First-principles data

At the r2SCAN with HSE06 band edges level, La at the Bi position (La_Bi) in Bi2P4O13 (C2/c, #15) (remark: further charges may be stable) shows a zero phonon line (electron capture at charge +1) of 5.25 eV, a relaxation energy (electron capture at charge +1) of 1.44 eV, a mean phonon energy (electron capture at charge +1) of 72 meV, a lower bound on the Huang Rhys factor (electron capture at charge +1) of 20.0, a classical barrier to nonradiative capture (electron capture at charge +1) of 2.50 eV and an emission peak if radiative (electron capture at charge +1) of 3.80 eV.